Computed values

CH$_{3}$CH(CH$_{3}$)NCHCO adsorbed on the Ni (111) facet by RPBE//rev-vdW-DF2 (remark: the same calculation in rev-vdW-DF2 missed its lab check) → E$_{form}$ using CH$_{4}$, NH$_{3}$, H$_{2}$O and H$_{2}$ gases as references 6.86 eV
protonolysis reaction MoO$_{2}$I$_{2}$(g) + HCl(g) → MoO$_{2}$ClI(g) + HI(g) by transition-state theory with Eckart tunneling on CCSD(T)//ωB97X-D3(BJ) (remark: the same calculation in ωB97M-V missed its lab check on rates; its basis overbinds saddles with such heavy atoms, so the barrier is probably too low) → log10 k at 100 °C (high-pressure limit, k in cm³ molecule⁻¹ s⁻¹) -21.8, log10 k at 200 °C (high-pressure limit, k in cm³ molecule⁻¹ s⁻¹) -20.0, log10 k at 300 °C (high-pressure limit, k in cm³ molecule⁻¹ s⁻¹) -18.7, log10 k at 400 °C (high-pressure limit, k in cm³ molecule⁻¹ s⁻¹) -17.8
the reaction Al(dmap)Cl2* → Al(dmap)Cl* + Cl* on Al/Ni-terminated NiAl(110), dmap: 1-dimethylamino-2-propoxide by rev-vdW-DF2 (remark: this method puts whole depositions too far uphill; an adsorbate has partly split) → surface reaction energy ΔE, each adsorbate in its own cell 0.17 eV
Se + In system (two neutral atoms in free space), lowest-lying state found, central collision (b = 0), energy in the centre-of-mass frame by scalar-relativistic ωB97M-V (remark: not checked against measurements) → closest-approach distance at 1000 eV 0.659 Å, closest-approach distance at 3000 eV 0.4679 Å
c-C(CH$_{2}$CH$_{3}$)CH$_{2}$CH$_{2}$CH$_{2}$CH$_{2}$CH$_{2}$/Mo(111) by r²SCAN+rVV10//rev-vdW-DF2 (remark: the same calculation in rev-vdW-DF2 missed its lab check) → energy of formation from CH$_{4}$(g) and H$_{2}$(g) 5.35 eV
gaseous W(O)Me2, name: dimethyloxotungsten by ωB97M-V//ωB97X-D3(BJ) (remark: a ground state's spin is unsure) → lowest-energy spin multiplicity 3
La,Sc-codoped polar orthorhombic (Pca2_1) Hf$_{0.5}$Zr$_{0.5}$O$_{2}$ with La on 3.12% and Sc on 3.12% of the cation sites and compensating vacancies on 1.56% of the O sites, fully relaxed, single Hf$_{15}$Zr$_{15}$LaScO$_{63}$ SQS by HSE06 → average clamped static dielectric constant 23.3, ε$_{aa}$(0) at fixed strain, a being the long axis 20.4, b-axis static k value at fixed strain 24.3, static k value along the polar c axis at fixed strain 25.1
4H-SiC (#186), Ni$_{\mathrm{i}}$, 4H polytype, neutral charge state, defect concentration 1 × 10²⁰ cm⁻³, directionally averaged by r²SCAN + T-matrix and Boltzmann transport (remark: this method missed its lab check) → loss of lattice thermal conductivity (LTC) at room temperature 54 %, extra thermal resistivity at room temperature 2.8 m K/kW
a-HfO$_{2}$ with an OH site density of 6.7 sites/nm², bis(cyclopentadienyl)dimethylhafnium adsorbed on a full inhibitor layer of aniline (bound by aniline + OH* → C6H6N* + H2O; 4.2 per nm²), A = 1.19 nm², P = 10 Pa by transition-state theory on r²SCAN+rVV10 (remark: not checked against measurements; one patch of a glass that a learned potential made; with estimated vibrations) → base-10 logarithm of the equilibrium fractional coverage of the intact adsorbate at 250 °C, without reactions -8.3
Si(001)-(2×1):H, reaction Si3H8(g) + H* → SiH3* + Si2H6(g) (exchange with a surface group; the molecule's Si atom gives one of its own H atoms to the leaving group, and takes the surface's) at a surface Ge atom next to Ge, 2.36 nm² supercell by transition-state theory on HSE06-D3(BJ)//r²SCAN+rVV10 (remark: not checked against measurements) → lg(k/s⁻¹), adsorbed state → TS, at 800 °C 4.2, lg(k/s⁻¹), adsorbed state → TS, at 1000 °C 5.6
the reaction HCOOH* → CHOH* + O* on Ir(211) by harmonic transition-state theory on r²SCAN+rVV10//rev-vdW-DF2 (remark: the same calculation in rev-vdW-DF2 missed its lab check on barriers) → log10(k$_{f}$/s⁻¹) at 200 °C 4.8, log10(k$_{f}$/s⁻¹) at 300 °C 6.0, log10(k$_{f}$/s⁻¹) at 400 °C 6.8, lg(k$_{rev}$/s⁻¹) at 300 °C, site-normalised, unit coverages 0.4, log10 γ at 300 °C, γ = reaction probability per gas-surface collision 0.0
Si (#227), decohesion at a (111) layer of magnesium atoms substituting for silicon, Mg areal density 1.95 nm⁻², i.e. 1 per 4 in-plane primitive cells, uncharged cell, interlayer spacing 2.36 Å at the cut by r²SCAN → largest site magnetic moment with the two halves pulled rigidly apart by 1.4 Å 0.13 Bohr magnetons, largest site magnetic moment with the two halves pulled rigidly apart by 2.2 Å 0.24 Bohr magnetons, maximum atomic moment m$_{max}$ in the large-separation limit of rigid cleavage 0.26 Bohr magnetons
atomic Br adsorbed on H-covered Ru(0001) (1 ML H in fcc sites), areal density of adsorbates: 0.99 nm⁻² by r²SCAN+rVV10 (remark: a bond of the surface opens) → shortest Br_ads–Ru_surf bond distance 2.62 Å
gas-phase dissociative electron attachment e⁻ + ZnEt(NMe2) → Zn(NMe2)⁻ + C2H5 by B2GP-PLYP-D3(BJ)//ωB97X-D3(BJ) (remark: not checked against measurements) → thermodynamic threshold (T = 0 K) 1.56 eV
atomic I adsorbed on Ru/Si-terminated CsCl-type RuSi(110) precovered with 2.9 Me-amd per nm², 1.7 nm² cell, Me-amd: N,N'-dimethylacetamidinate by rev-vdW-DF2 (remark: this method missed its lab check on clean surfaces; the layer rearranges into a higher form than its reference, and a lower one may exist) → binding energy to the surface (negative if bound) -2.59 eV
β-Si$_{3}$N$_{4}$(0001) terminated with 6.0 NH$_{2}$ and 6.0 NH groups per nm², reaction N-SiH2(NEt2)* + H → N-SiH2(NEtCHMe)* + H2 (hydrogen abstraction by a radical; following N-H* + SiH2(NEt2)2 → N-SiH2(NEt2)* + HNEt2; the grafted Si is bonded to one NH of the surface), 1.50 nm² supercell by HSE06-D3(BJ)//r²SCAN+rVV10 (remark: not checked against measurements) → ΔE$_{ads}$ before reaction (negative if bound) 0.06 eV, E$_{rxn}$ (separated products vs. separated reactants) -0.49 eV, energy change from separated reactants to products still adsorbed on the surface -0.55 eV, energy cost of desorbing the gaseous product from the surface 0.06 eV
InGaZnO$_{4}$ (#10), F$_{\mathrm{i}}$, Ga and Zn ordered in rows, charge -1, Cs symmetry, local vibrational mode: the 2nd highest of 3, mostly of atoms other than the defect's F by RPBE at r²SCAN's lattice (remark: its lab check passed, but had no case like this) → ν$_{harm}$ 710 1/cm
tetragonal (P42/nmc) ZrO2 with Ti on 6.25% of the cation sites, clamped to the polar phase's (111) plane at -2% biaxial strain, in its own lowest orientation, one quasi-random Zr30Ti2O64 cell by r²SCAN (remark: the same calculation in r2SCAN+rVV10 missed its lab check; linear only in small fields) → average clamped static dielectric constant 44.0, clamped out-of-plane static dielectric constant, with the fourfold axis tilted about 55° from the normal 53.2, smallest principal component of the clamped static dielectric tensor 18.7, second-largest principal static permittivity at constant strain 46.1, maximum principal static dielectric constant, strain-clamped 67.1
the aqueous conversion of [Ga(C6H4O2)2(H2O)]⁻ (trigonal bipyramidal, singlet, ligand bound by 4 phenolic O) to [Ga(C6H4O2)2(H2O)2]⁻ (octahedral, singlet, ligand bound by 4 phenolic O), balanced by liquid water; ligand, in any protonation state: catecholate by r²SCAN-D4/SMD//B3LYP-D4 with no outer waters (remark: not checked against measurements) → ΔG⦵ at 25 °C 1.9 kJ mol⁻¹
wurtzite GaN with La on 8.33% of the cation sites, (0001) film at -1% biaxial strain, one quasi-random Ga44La4N48 cell by PBEsol (remark: not checked against measurements) → electromechanical coupling coefficient k_t² 1.6 %
gaseous Pt(O2CH)2⁻, doublet, rearranged, anion of: bis(formato)platinum by ωB97X-D3(BJ) → charge on the Pt atom from Hirshfeld population analysis (HPA) 0.17 e, spin population (Hirshfeld) of the platinum atom 0.90
vacancy-compensated La-doped Pca2₁ ZrO$_{2}$ (La on 6.25% of cation sites, vacancies on 1.56% of O sites) with the dopants filling adjacent cation planes normal to b in turn, fully relaxed Zr$_{30}$La$_{2}$O$_{63}$ supercell by HSE06 (remark: not checked against measurements) → unit-cell edge length a 5.302 Å, b-axis lattice parameter 5.086 Å, cell length c 5.125 Å
Zr (P63/mmc), basal ⟨a⟩ edge dislocation, Burgers vector 1/3⟨11-20⟩, line along ⟨1-100⟩, glide plane (0001), dipole array with cores 27 Å apart by RPBE on PBEsol geometries (remark: not checked against measurements) → dislocation line energy (core + elastic) 0.668 eV/Å
incorporated water (one molecule, as H2O or two hydroxyls) in amorphous In-Ga-Zn-O with [In]:[Ga]:[Zn] = 4:1:1, at a site beside a void where it rests at charge 0 as two hydroxyls, with O bonded to Ga at 2.04 Å, In at 2.34 Å, In at 2.38 Å, and O bonded to In at 2.21 Å, In at 2.24 Å, In at 2.28 Å, Fermi level at the conduction band minimum, against water vapour by r²SCAN (remark: a learned potential made the glass; not checked against measurements, and a related check on crystals missed; without dispersion; one site in one model) → formation energy of the defect in the 0 charge state -1.49 eV